DFT results

Compound; Symmetry; System; Theory; Remark; Result
lead(II) selenide (PbSe); -; 2D sheet, uniaxial strain of +1% in the sheet plane, transverse to the shortest primitive vector; rVV10; -; conduction band minimum below the vacuum level 3.50 eV
ordered NaTa0.5Nb0.5O3; #6; -; DFT-LDA; doubtful; directionally averaged hole effective mass (harmonic mean) 1.585 m0